Computed values

orthorhombic Sn3Ag5 (Cmcm, No. 63) | r2SCAN | Bader volume averaged over Ag sites 19.3 Å^3 | Bader volume averaged over Sn sites 23.3 Å^3